At the r2SCAN+rVV10 level, a shorted capacitor of polar (Pca21) Hf0.5Zr0.5O2 (001) between Mo(110) electrodes (8 cation planes thick, ordered alloy, bcc Mo strained to fit the film, abrupt single-domain model, polarization counted from cubic fluorite, with 1/2 N added for each outermost cation at its top interface, polarized toward the top interface, at the interface that the polarization points toward) (remark: not checked against measurements) shows an areal number density of film N to electrode Mo contacts of 11.4 per nm², a shortest contact distance between film N and electrode Mo atoms of 2.01 Å, an average length of interfacial contacts between N atoms of the film and Mo atoms of the electrode of 2.11 Å, an areal number density of film O to electrode Mo contacts of 10.1 per nm², a shortest contact distance between film O and electrode Mo atoms of 2.09 Å and an average length of interfacial contacts between O atoms of the film and Mo atoms of the electrode of 2.20 Å.